Relaxed structures from a DFT study of Ti on Ga's site at the perfect basal screw dislocation in GaN (P63mc)

They can include metastable forms and reference structures, such as a clean host or a free molecule. Learned potentials proposed many of the starting structures, and made any amorphous part.

The defect in the dipole's cell (Ga287N288Ti, charge +1), relaxed in r2SCAN:
576
Lattice="16.6421 -15.5336 1.5917 16.5744 15.5336 -1.592 0 0 12.7345" pbc="T T T"
N 23.271 7.425 -0.694
Ga 10.365 8.083 -0.627
N 12.207 7.452 -0.474
Ga 21.429 8.091 -0.515
N 21.438 10.04 -0.495
Ga 12.211 10.668 -0.489
N 21.421 4.865 -0.397
Ga 12.219 5.5 -0.415
N 17.738 7.457 -0.405
Ga 15.897 8.091 -0.397
N 15.901 10.041 -0.403
Ga 17.739 10.68 -0.397
N 15.904 4.864 -0.31
Ga 17.736 5.509 -0.318
N 17.736 12.63 -0.324
Ga 15.898 13.265 -0.301
N 12.204 2.263 -0.18
Ga 21.372 2.916 -0.214
N 17.719 2.272 -0.124
Ga 15.886 2.915 -0.138
N 15.924 -0.319 0.142
Ga 17.749 0.325 0.122
N 21.437 -0.327 0.22
Ga 12.238 0.318 0.183
N 3.861 2.275 0.207
Ga 29.749 2.913 0.188
N 17.765 -2.905 0.329
Ga 15.925 -2.269 0.303
Ga 23.241 0.327 0.33
N 25.97 2.257 0.302
N 12.243 -2.919 0.391
Ga 21.453 -2.28 0.428
N 10.428 -0.324 0.378
Ga 10.411 -2.267 0.533
N 23.295 -2.892 0.634
Ga 7.61 2.905 0.562
N 7.613 4.855 0.612
Ga 26.049 5.496 0.627
N 10.402 -5.503 0.65
Ga 23.306 -4.853 0.659
N 27.012 -5.496 0.939
Ga 6.7 -4.846 0.937
Ga 24.201 8.085 0.881
N 6.691 -2.894 0.963
N 24.217 4.844 0.985
Ga 9.444 5.491 0.966
N 9.431 7.445 0.951
Ga 27.021 -2.271 1.057
Ga 24.192 2.896 1.069
N 20.502 7.458 1.092
Ga 13.135 8.086 1.125
N 13.138 10.036 1.108
Ga 20.505 10.68 1.113
N 28.852 -2.915 1.199
Ga 4.855 -2.269 1.174
N 27.032 -0.319 1.205
N 9.393 2.249 1.245
N 13.147 4.86 1.201
Ga 20.493 5.513 1.199
N 14.976 7.453 1.195
Ga 18.66 8.096 1.179
N 18.665 10.044 1.186
Ga 14.977 10.674 1.191
Ga 6.644 0.352 1.317
N 18.661 4.869 1.281
Ga 14.98 5.503 1.269
N 14.975 12.624 1.275
Ga 18.66 13.267 1.276
N 4.838 -0.319 1.389
N 32.536 -0.319 1.45
Ga 28.85 0.315 1.402
N 20.456 2.269 1.411
Ga 13.133 2.913 1.403
Ga 18.632 2.92 1.449
Ga 1.15 0.327 1.477
N 14.967 2.27 1.469
N 15 -13.265 1.717
Ga 18.681 -12.612 1.75
N 18.678 -0.319 1.74
Ga 14.995 0.321 1.716
N 13.173 -0.323 1.79
Ga 20.498 0.331 1.763
N 28.8 2.262 1.761
Ga 4.795 2.927 1.839
N 18.698 -10.662 1.91
Ga 15.018 -10.03 1.917
N 15.005 -2.91 1.91
Ga 18.685 -2.27 1.914
Ga 26.98 2.912 1.924
N 13.179 -10.676 1.98
Ga 20.535 -10.021 1.998
N 15.006 -8.081 1.991
Ga 18.693 -7.44 2.009
N 18.695 -5.489 2.001
Ga 15.007 -4.858 1.994
N 20.525 -2.904 2.02
Ga 13.167 -2.271 1.956
N 24.289 -0.315 2.034
Ga 9.444 0.321 1.961
N 6.59 2.243 2.025
N 20.533 -8.072 2.096
Ga 13.169 -7.444 2.058
N 13.169 -5.499 2.074
Ga 20.535 -4.858 2.077
N 9.462 -8.092 2.229
N 9.462 -2.908 2.165
Ga 24.246 -2.266 2.237
N 26.994 4.85 2.171
Ga 6.663 5.49 2.193
Ga 24.235 -7.449 2.303
N 24.242 -5.491 2.272
Ga 9.471 -4.856 2.256
N 7.632 -5.498 2.505
Ga 26.08 -4.86 2.518
Ga 7.64 -2.254 2.545
N 23.268 7.442 2.495
N 26.071 -2.905 2.607
N 10.389 4.852 2.599
Ga 23.265 5.494 2.59
Ga 10.366 8.082 2.557
N 12.207 7.451 2.71
Ga 21.43 8.094 2.669
N 21.436 10.043 2.689
Ga 12.212 10.666 2.695
N 3.923 -2.903 2.765
Ga 29.781 -2.275 2.817
N 7.686 -0.312 2.756
Ga 26.054 0.314 2.809
N 23.189 2.237 2.77
Ga 10.377 2.908 2.835
N 21.429 4.873 2.786
Ga 12.22 5.5 2.769
N 17.739 7.457 2.779
Ga 15.898 8.091 2.786
N 15.902 10.041 2.781
Ga 17.74 10.68 2.787
N 15.905 4.864 2.875
Ga 17.737 5.509 2.867
N 17.736 12.63 2.86
Ga 15.899 13.264 2.883
N 2.078 -0.316 3.043
N 29.783 -0.323 2.978
Ga 3.902 0.34 3.029
N 12.204 2.263 3.004
Ga 15.888 2.915 3.047
Ga 21.391 2.925 2.958
Ga 31.611 0.32 3.059
N 17.721 2.273 3.063
N 17.757 -13.26 3.318
Ga 15.928 -12.619 3.325
N 15.924 -0.319 3.326
Ga 17.75 0.326 3.306
N 21.444 -0.321 3.401
Ga 12.238 0.318 3.367
N 3.861 2.275 3.39
Ga 29.745 2.912 3.364
N 15.938 -10.67 3.494
Ga 17.775 -10.025 3.508
N 17.765 -2.904 3.514
Ga 15.925 -2.269 3.487
Ga 23.25 0.339 3.482
N 25.998 2.249 3.516
N 21.463 -10.656 3.592
Ga 12.255 -10.031 3.596
N 17.77 -8.076 3.593
Ga 15.931 -7.442 3.583
N 15.931 -5.493 3.587
Ga 17.769 -4.855 3.585
N 12.244 -2.918 3.575
Ga 21.457 -2.276 3.61
N 10.428 -0.324 3.562
N 12.238 -8.084 3.656
Ga 21.464 -7.443 3.703
N 21.468 -5.489 3.684
Ga 12.243 -4.863 3.672
Ga 10.411 -2.267 3.716
Ga 7.61 2.905 3.746
Ga 10.4 -7.446 3.808
N 10.402 -5.499 3.834
Ga 23.307 -4.852 3.842
N 23.297 -2.893 3.818
N 7.613 4.855 3.796
Ga 26.054 5.497 3.806
N 23.302 -8.088 3.873
N 27.013 -5.498 4.122
Ga 6.7 -4.846 4.12
N 6.691 -2.894 4.147
Ga 9.443 5.491 4.15
N 9.431 7.445 4.135
Ga 24.203 8.092 4.064
Ga 27.024 -2.275 4.238
Ga 24.223 2.909 4.211
N 24.223 4.852 4.168
N 20.502 7.46 4.277
Ga 13.135 8.085 4.309
N 13.139 10.035 4.292
Ga 20.505 10.682 4.297
N 28.855 -2.918 4.383
Ga 4.855 -2.269 4.357
N 27.039 -0.326 4.386
N 9.392 2.249 4.429
N 13.148 4.86 4.385
Ga 20.498 5.514 4.379
N 14.976 7.453 4.378
Ga 18.66 8.096 4.363
N 18.665 10.045 4.37
Ga 14.978 10.673 4.374
Ga 6.644 0.352 4.5
N 18.666 4.87 4.464
Ga 14.982 5.502 4.453
N 14.977 12.623 4.459
Ga 18.66 13.268 4.459
N 4.838 -0.319 4.572
N 32.537 -0.319 4.633
Ga 28.854 0.313 4.585
N 20.472 2.274 4.594
Ga 13.135 2.913 4.587
Ga 18.644 2.921 4.63
Ga 1.151 0.328 4.66
N 14.969 2.271 4.654
N 14.999 -13.265 4.899
Ga 18.681 -12.612 4.932
N 18.684 -0.317 4.923
Ga 14.997 0.322 4.901
Ga 20.505 0.335 4.943
N 28.816 2.259 4.948
N 13.174 -0.322 4.975
Ga 4.795 2.927 5.022
N 18.698 -10.661 5.093
Ga 15.017 -10.031 5.099
N 15.006 -2.909 5.094
Ga 13.168 -2.271 5.14
Ga 18.688 -2.269 5.097
Ga 9.444 0.321 5.145
Ga 27.001 2.912 5.102
N 13.179 -10.676 5.162
Ga 20.535 -10.021 5.182
N 15.007 -8.082 5.174
Ga 13.169 -7.445 5.24
Ga 18.694 -7.439 5.192
N 18.696 -5.488 5.185
Ga 15.007 -4.858 5.178
N 20.528 -2.902 5.202
N 24.293 -0.31 5.216
N 6.59 2.243 5.208
N 20.533 -8.071 5.28
N 13.169 -5.499 5.257
Ga 20.536 -4.856 5.259
N 9.462 -2.905 5.349
N 9.464 -8.09 5.413
Ga 9.472 -4.852 5.44
Ga 24.248 -2.262 5.417
N 27 4.85 5.354
Ga 6.663 5.49 5.377
Ga 24.235 -7.449 5.486
N 24.241 -5.491 5.455
N 7.634 -5.492 5.69
Ga 26.08 -4.861 5.701
Ga 7.64 -2.254 5.729
N 23.27 7.447 5.678
Ga 10.366 8.083 5.741
N 26.071 -2.906 5.789
N 10.388 4.853 5.782
Ga 23.268 5.502 5.762
N 3.923 -2.902 5.949
N 7.686 -0.311 5.94
N 12.207 7.452 5.894
Ga 21.43 8.097 5.852
N 21.436 10.045 5.873
Ga 12.212 10.665 5.878
Ga 29.783 -2.277 6
Ga 26.059 0.31 5.978
N 23.2 2.24 5.963
Ga 10.377 2.909 6.019
N 21.435 4.877 5.97
Ga 12.219 5.5 5.953
Ga 17.74 5.508 6.05
N 17.74 7.456 5.963
Ga 15.898 8.091 5.97
N 15.902 10.04 5.965
Ga 17.74 10.68 5.97
N 17.736 12.63 6.044
Ga 21.403 2.93 6.143
N 15.908 4.864 6.059
Ga 15.898 13.264 6.067
N 2.077 -0.316 6.228
N 29.787 -0.326 6.161
Ga 3.902 0.34 6.213
Ga 31.614 0.319 6.242
N 12.204 2.263 6.187
N 17.732 2.273 6.247
Ga 15.894 2.914 6.23
N 17.758 -13.26 6.501
Ga 15.929 -12.619 6.506
N 15.928 -0.318 6.51
Ga 17.754 0.326 6.489
Ga 29.756 2.911 6.546
N 21.447 -0.318 6.583
Ga 12.238 0.319 6.551
N 3.86 2.275 6.574
N 15.938 -10.67 6.677
Ga 17.775 -10.025 6.691
N 17.766 -2.903 6.697
Ga 15.926 -2.268 6.67
N 10.428 -0.323 6.746
Ga 23.251 0.346 6.659
N 26.02 2.248 6.702
N 21.463 -10.655 6.775
Ga 12.26 -10.031 6.778
N 12.24 -8.084 6.839
N 17.77 -8.075 6.776
Ga 15.931 -7.442 6.766
N 15.931 -5.493 6.771
Ga 17.77 -4.854 6.768
N 12.244 -2.917 6.758
Ga 21.458 -2.273 6.792
Ga 21.465 -7.442 6.886
N 21.469 -5.486 6.867
Ga 12.244 -4.862 6.855
Ga 10.412 -2.266 6.9
Ga 7.609 2.905 6.929
Ga 10.403 -7.444 6.989
N 10.403 -5.497 7.018
Ga 23.308 -4.85 7.025
N 23.299 -2.888 7.001
N 7.613 4.855 6.979
Ga 26.068 5.503 6.984
N 23.302 -8.087 7.057
Ga 24.205 8.092 7.247
N 27.012 -5.496 7.307
Ga 6.7 -4.845 7.304
N 6.691 -2.893 7.331
Ga 24.276 2.942 7.341
N 24.232 4.868 7.346
Ga 9.443 5.491 7.333
N 9.43 7.446 7.319
Ga 27.025 -2.279 7.417
Ga 4.854 -2.269 7.541
N 20.502 7.46 7.46
Ga 13.135 8.086 7.493
Ga 18.66 8.097 7.547
N 13.138 10.036 7.477
Ga 20.505 10.682 7.48
N 28.855 -2.919 7.566
N 27.04 -0.328 7.56
N 9.392 2.25 7.612
N 13.148 4.86 7.568
N 18.67 4.869 7.649
Ga 14.981 5.503 7.635
Ga 20.499 5.516 7.559
N 14.976 7.453 7.562
N 18.666 10.045 7.554
Ga 14.977 10.673 7.558
N 14.976 12.624 7.643
Ga 18.66 13.268 7.643
Ga 6.644 0.352 7.684
N 4.838 -0.319 7.756
N 32.537 -0.319 7.818
Ga 1.151 0.328 7.845
Ga 28.859 0.308 7.766
N 14.969 2.27 7.834
N 20.492 2.275 7.787
Ga 13.134 2.913 7.769
Ga 18.651 2.919 7.816
N 15.007 -13.266 8.084
Ga 18.681 -12.612 8.116
N 18.689 -0.315 8.107
Ga 14.997 0.322 8.083
Ga 20.51 0.334 8.127
N 28.83 2.254 8.131
N 13.174 -0.322 8.158
Ga 4.795 2.927 8.206
N 13.183 -10.677 8.345
N 18.697 -10.661 8.277
Ga 15.02 -10.03 8.283
N 15.006 -2.909 8.277
Ga 13.168 -2.271 8.323
Ga 18.688 -2.268 8.281
Ga 9.444 0.321 8.329
Ga 27.023 2.902 8.279
Ga 20.535 -10.02 8.365
N 15.008 -8.081 8.358
Ga 13.17 -7.445 8.424
Ga 18.694 -7.439 8.375
N 13.169 -5.499 8.441
N 18.696 -5.488 8.368
Ga 15.008 -4.858 8.361
Ga 20.536 -4.856 8.442
N 20.529 -2.9 8.385
N 24.282 -0.29 8.41
N 6.59 2.243 8.392
N 20.533 -8.071 8.463
N 9.462 -2.906 8.533
N 27.005 4.839 8.534
N 9.468 -8.088 8.596
N 24.242 -5.488 8.639
Ga 9.472 -4.853 8.624
Ga 24.246 -2.26 8.598
Ga 6.663 5.491 8.56
Ga 24.235 -7.448 8.67
N 7.635 -5.493 8.874
Ga 26.08 -4.857 8.885
Ga 7.64 -2.254 8.913
Ga 23.264 5.499 8.937
N 23.269 7.441 8.861
Ga 10.365 8.084 8.924
N 26.069 -2.898 8.971
N 10.388 4.853 8.965
Ga 21.429 8.096 9.036
N 3.923 -2.901 9.133
N 7.686 -0.311 9.124
Ga 26.061 0.292 9.147
Ga 12.219 5.501 9.136
N 12.206 7.452 9.077
N 17.739 7.457 9.145
N 15.901 10.041 9.149
N 21.437 10.044 9.056
Ga 12.21 10.668 9.062
Ga 29.782 -2.277 9.185
N 23.234 2.281 9.239
Ga 10.377 2.909 9.202
N 15.906 4.864 9.241
N 21.435 4.875 9.155
Ga 17.738 5.509 9.232
Ga 15.897 8.091 9.153
Ga 17.74 10.68 9.154
N 17.736 12.63 9.227
N 29.783 -0.326 9.347
Ga 15.898 13.264 9.251
N 2.077 -0.316 9.412
Ga 3.902 0.34 9.397
Ga 31.612 0.319 9.427
N 12.204 2.263 9.37
N 17.724 2.273 9.424
Ga 15.889 2.915 9.411
Ga 21.382 2.937 9.351
N 17.759 -13.26 9.686
Ga 15.931 -12.619 9.692
N 15.926 -0.318 9.692
Ga 12.238 0.319 9.734
Ga 17.752 0.326 9.672
Ga 29.758 2.913 9.734
N 21.448 -0.316 9.772
N 3.861 2.275 9.758
N 15.938 -10.67 9.862
Ga 17.776 -10.025 9.874
Ga 15.931 -7.442 9.95
N 12.244 -2.918 9.942
N 17.766 -2.903 9.879
Ga 15.926 -2.268 9.853
N 10.428 -0.323 9.929
Ga 23.258 0.292 9.898
N 25.993 2.267 9.872
N 21.463 -10.655 9.959
Ga 12.266 -10.032 9.962
N 12.24 -8.086 10.023
N 17.77 -8.076 9.96
N 15.931 -5.493 9.954
Ga 12.244 -4.862 10.039
Ga 17.77 -4.855 9.951
Ga 21.454 -2.279 9.978
Ga 21.465 -7.442 10.07
N 21.469 -5.486 10.051
Ga 10.412 -2.266 10.083
Ga 7.61 2.905 10.113
N 23.302 -8.087 10.24
Ga 10.403 -7.445 10.173
N 10.403 -5.5 10.203
Ga 23.307 -4.849 10.209
N 23.298 -2.885 10.184
N 7.613 4.855 10.162
Ga 26.073 5.491 10.158
Ga 24.202 8.086 10.431
N 27.011 -5.494 10.489
Ga 6.701 -4.846 10.488
N 6.691 -2.894 10.515
N 24.216 4.797 10.512
Ga 9.443 5.491 10.516
N 9.43 7.446 10.502
Ga 27.02 -2.269 10.605
N 20.501 7.459 10.643
Ga 4.855 -2.269 10.725
N 27.026 -0.311 10.748
Ti 24.268 2.858 10.657
Ga 20.493 5.517 10.748
N 14.975 7.454 10.745
Ga 13.134 8.087 10.676
Ga 18.658 8.096 10.73
N 13.138 10.037 10.659
N 18.665 10.045 10.737
Ga 14.977 10.674 10.742
Ga 20.505 10.68 10.665
N 28.85 -2.914 10.75
N 9.392 2.25 10.796
N 13.147 4.86 10.752
N 18.663 4.87 10.831
Ga 14.98 5.503 10.819
N 14.974 12.625 10.826
Ga 18.66 13.267 10.827
N 4.838 -0.319 10.94
Ga 28.851 0.312 10.95
Ga 6.644 0.352 10.868
N 32.536 -0.319 11.002
Ga 1.15 0.327 11.029
N 14.967 2.27 11.017
N 20.457 2.269 10.961
Ga 13.133 2.913 10.952
Ga 18.632 2.921 10.999
N 15.006 -13.266 11.27
Ga 18.681 -12.612 11.3
N 13.173 -0.323 11.341
N 18.681 -0.319 11.29
Ga 14.996 0.321 11.266
Ga 20.5 0.331 11.316
N 28.813 2.26 11.312
Ga 4.795 2.927 11.39
N 13.182 -10.676 11.532
N 18.697 -10.661 11.461
Ga 15.021 -10.03 11.468
Ga 20.535 -10.021 11.549
N 15.008 -8.081 11.541
Ga 15.008 -4.858 11.545
N 15.006 -2.909 11.46
Ga 13.168 -2.271 11.507
Ga 18.685 -2.271 11.465
Ga 9.444 0.321 11.512
Ga 27.019 2.924 11.493
N 20.533 -8.071 11.646
Ga 13.17 -7.444 11.608
Ga 18.693 -7.44 11.559
N 13.17 -5.499 11.625
N 18.695 -5.489 11.552
Ga 20.535 -4.858 11.627
N 20.526 -2.903 11.568
N 24.284 -0.307 11.599
N 6.59 2.243 11.576
N 9.462 -2.907 11.717
N 26.996 4.858 11.722
Ga 6.663 5.49 11.744
N 9.461 -8.102 11.778
N 24.242 -5.488 11.822
Ga 9.471 -4.854 11.808
Ga 24.247 -2.268 11.79
Ga 24.235 -7.448 11.853
N 7.634 -5.498 12.058
Ga 26.081 -4.858 12.069
Ga 7.64 -2.253 12.096
N 10.388 4.853 12.149
N 26.071 -2.9 12.157
Ga 23.251 5.482 12.153
N 3.923 -2.903 12.316
N 7.686 -0.311 12.308
N 23.168 2.22 12.339
Ga 29.78 -2.274 12.369
Ga 26.057 0.313 12.361
Ga 10.377 2.909 12.386
N 29.779 -0.322 12.529
N 2.078 -0.316 12.595
Ga 3.902 0.34 12.581
Ga 31.609 0.319 12.61
N 17.758 -13.26 12.87
Ga 15.931 -12.619 12.877
N 15.938 -10.67 13.046
N 21.463 -10.655 13.142
Ga 12.263 -10.026 13.147
Ga 17.776 -10.025 13.059
N 17.77 -8.076 13.144
Ga 15.931 -7.442 13.134
N 15.931 -5.493 13.138
Ga 17.769 -4.856 13.135
N 12.239 -8.082 13.206
N 21.468 -5.488 13.235
Ga 12.242 -4.864 13.222
Ga 21.464 -7.443 13.254
N 23.302 -8.088 13.424
Ga 10.399 -7.45 13.359
